Computed values

r²SCAN+U+rVV10 run on monoclinic Hg₃VO₂F₆ (space group C2/m, monoclinic) finished: local magnetic moment on V = 0.79 μB
r²SCAN+rVV10 run on monoclinic K₃NaU₂Te₆ (potassium sodium uranium telluride) (space group C2/m, monoclinic) finished: local magnetic moment on U = 2.24 μB
r²SCAN+rVV10 run on monoclinic Pu₂NI₃ (space group C2/m, monoclinic) finished: local magnetic moment on N = -0.21 μB
DFT (r2SCAN) run on tetragonal intermetallic VCrCo₂ (space group P4/mmm, tetragonal) finished: local magnetic moment on V = -0.13 μB, local magnetic moment on Cr = 2.27 μB, local magnetic moment on Co = 1.43 μB
DFT (r2SCAN) run on trigonal AgMnSe₂ (silver manganese selenide) (space group P3m1, trigonal) finished: local magnetic moment on Mn = 3.98 μB
DFT (r2SCAN) run on tetragonal intermetallic NiCu₂Zn₃ (space group P4/mmm, tetragonal) finished: local magnetic moment on Ni = 0.14 μB
r²SCAN+U run on tetragonal Fe₂PaHfO₈ (iron protactinium hafnium oxide) (space group I4̄m2, tetragonal) finished: local magnetic moment on Pa = 0.06 μB
DFT (r2SCAN) run on hexagonal intermetallic MnNi₆Sn (space group P6̄m2, hexagonal) finished: local magnetic moment on Mn = 3.78 μB
DFT (r2SCAN) run on orthorhombic intermetallic RhIr₂Pt₆ (space group Fmmm, orthorhombic) finished: local magnetic moment on Rh = 0.82 μB, local magnetic moment on Ir = 0.56 μB
DFT (r2SCAN) run on Mg3CrAu12 (space group P4/mmm) finished: local magnetic moment on Cr = 3.92 μB
DFT (r2SCAN) run on rhombohedral intermetallic Hf₂MnFe₃ (space group R3̄m, rhombohedral) finished: local magnetic moment on Hf = -0.64 μB, local magnetic moment on Mn = 2.73 μB, local magnetic moment on Fe = 2.37 μB
DFT (r2SCAN) run on tetragonal intermetallic Sc₃CoZn₂ (space group P4/mmm, tetragonal) finished: local magnetic moment on Co = 1.40 μB
DFT (r2SCAN) run on monoclinic intermetallic La₄CoAg (space group C2/c, monoclinic) finished: local magnetic moment on Co = 0.85 μB
DFT (r2SCAN) run on monoclinic Ca₃UPu₂N₆ (calcium uranium plutonium nitride) (space group C2/m, monoclinic) finished: local magnetic moment on U = 0.99 μB, local magnetic moment on Pu = 4.01 μB
DFT (r2SCAN) run on trigonal MgCrTeO₆ (space group P3̄1c, trigonal) finished: local magnetic moment on Cr = 1.99 μB, local magnetic moment on O = -0.07 μB
DFT (r2SCAN) run on orthorhombic intermetallic NiPd₅Al₂ (space group Pbam, orthorhombic) finished: local magnetic moment on Ni = 0.92 μB
DFT (r2SCAN) run on tetragonal ScTiP (scandium titanium phosphide) (space group P4/nmm, tetragonal) finished: local magnetic moment on Sc = 0.13 μB, local magnetic moment on Ti = 0.15 μB
r²SCAN+rVV10 run on Eu(NO3)3 (space group P21/c) finished: local magnetic moment on Eu = 6.04 μB
r²SCAN+U run on monoclinic BaCoPuO₅ (barium cobalt plutonium oxide) (space group C2/c, monoclinic) finished: local magnetic moment on Co = 2.43 μB, local magnetic moment on Pu = 2.25 μB
DFT (r2SCAN) run on tetragonal intermetallic CrCo₃Ni₄ (space group I4/mmm, tetragonal) finished: local magnetic moment on Cr = 1.87 μB, local magnetic moment on Ni = 0.61 μB
DFT (r2SCAN) run on trigonal MnAm₆Ge₂S₁₄ (space group P3, trigonal) finished: local magnetic moment on Mn = 3.65 μB
DFT (r2SCAN) run on Eu2Zn(BO3)2 (space group C2/m) finished: local magnetic moment on Eu = 6.78 μB
r²SCAN+U run on orthorhombic Fe₁₀OF₁₉ (space group Amm2, orthorhombic) finished: local magnetic moment on O = 0.28 μB
r²SCAN+U run on K5Pu3O12 (space group P-62m) finished: local magnetic moment on Pu = 1.65 μB